Calculations on monoclinic SnCl3 [C2/m] with PET-OMAD-S+D3(BJ) (machine-learned potential) yield a volume of 31.7 Å³/atom.